Calculated properties

[HSE06 hybrid DFT] rhombohedral ordered Cd0.2Hg0.6Mg0.2Te [R3m]: computed minimum vertical band gap = 0.528 eV
[WC] tetragonal SnHgZn2S4 [I-42m]: computed minimum vertical band gap = 1.470 eV
[DFT-LDA] Ruddlesden-Popper Ba2ZrO4 [I4/mmm]: computed minimum vertical band gap = 3.182 eV
[DFT-LDA] monoclinic SrMg3PbN4 [Cm]: computed minimum vertical band gap = 0.411 eV